DFT results

With r²SCAN+SOC, we obtain for Si substituting for As (site 5 of 5) in In6AlP2As5 (R3m) (6.67% Si) a calculated width of the largest electronic gap close to E_F of 0.403 eV and a calculated HOMO-LUMO gap of 0.000 eV.